Computed values

When the reaction Ru(CH2CHCHCH2)(PhEt)* → Ru(PhEt)* + CH2CHCHCH2* on Ru(0001) precovered with 7.5 CO per nm² (1.59 nm² cell, PhEt: ethylbenzene) is calculated with rev-vdW-DF2 (remark: this method missed its lab check on clean surfaces' barriers; a lower path may have been missed; only an estimate, as no saddle converged), the transition-state energy relative to the gas-phase reactant is -0.27 eV.

When the reaction MoH2(EtCp)2* → MoH(EtCp)2* + H* on Mo(110) precovered with 9.1 H per nm² (1.75 nm² cell) is calculated with r²SCAN+rVV10//rev-vdW-DF2 (remark: the same calculation in rev-vdW-DF2 missed its lab check on clean surfaces' barriers), the transition-state energy relative to the gas-phase reactant is -4.60 eV and the transition-state energy relative to that on the clean surface, both referenced to the gas phase is 0.45 eV.

We ran optB88-vdW//rev-vdW-DF2 on the reaction Ir(CH2CHCH2)(CO)3* → Ir(CH2CCH2)(CO)3* + H* on Ir(111) precovered with 7.4 O per nm² (1.61 nm² cell) (remark: the same calculation in rev-vdW-DF2 missed its lab check on clean surfaces' barriers; the barrier may be far too high, as the path may not begin at the reactant's lowest pose) and found that its transition-state energy relative to the gas-phase reactant is -1.53 eV and its transition-state energy relative to that on the clean surface, both referenced to the gas phase is 1.74 eV.

When the reaction Rh(acac)(cod)* → Rh(cod)* + acac* on Rh(211) precovered with 7.9 O per nm² (1.78 nm² cell, acac: acetylacetonate, cod: 1,5-cyclooctadiene) is calculated with RPBE//rev-vdW-DF2 (remark: any barrier to entering the layer is left out; only an estimate, as no saddle converged), the transition-state energy relative to the gas-phase reactant is 1.21 eV.